First-principles data

Compound & Functional & Length of the Sn-As bond to the dissociating ligand before dissociation [Å] & Total Mayer-Wiberg bond order to the leaving ligand & Relaxed force constant of the bond that breaks [N/m] & Bader charge of the leaving ligand in the reactant [e] & D_e to unrelaxed fragments [kJ/mol] \\
\hline
the gas-phase reaction SnCl2(AsH3) → SnCl2 + AsH3 & PBE0-D3(BJ) & 2.941 & 0.47 & 31 & 0.14 & 54 \\